First-principles data

When the metal with the most spin at an O vacancy holding one H (charge 0; with one electron trapped on metals) in InGaZnO₄ (amorphous) is calculated with r2SCAN (remark: not checked against measurements; a learned potential made the glass; this method's Ga and In couplings were 30 to 70% too small in two measured radicals; the isotropic part lacks core polarization; such forms are almost never the stable ones; most sites may ionize in a larger cell; some sites aren't minima in HSE06; some sites ionize in HSE06), the isotropic ¹¹⁵In hyperfine coupling (mean over 11 sites where that is In) is 5178 MHz, the A_iso(¹¹⁵In) (min. of 11 sites where that metal is In) is 2115 MHz, the ¹¹⁵In contact hyperfine constant (max over sites where that atom is In, N = 11) is 7693 MHz and the scatter (1σ) of the isotropic ¹¹⁵In hyperfine coupling (over 11 sites where that is In) is 1714 MHz.